amorphous InGaZnO4 (cooled at 3 K/ps), O atom (bonded to 1 In and 2 Ga; 3.81 Å from the defect) at interstitial H (charge -1; as a hydroxyl; nearest metals Ga at 2.3 Å, Ga at 2.5 Å, In at 2.7 Å, In at 2.9 Å and Ga at 2.9 Å)
functional: r2SCAN
remark: not checked against measurements; a learned potential made the glass; it may ionize in a larger cell; metals trap two of the electrons, and in HSE06 such forms are almost never as stable as charge +1; includes a lasting rearrangement of the glass; without the cell's charged background, about 0.2 eV higher per unit of positive charge; with the core hole its sign may differ
O 1s binding energy shift without final-state effects, relative to the O average in the defect-free film: 0.28 eV
initial-state ΔBE(O 1s) vs. the same atom without the defect: 0.23 eV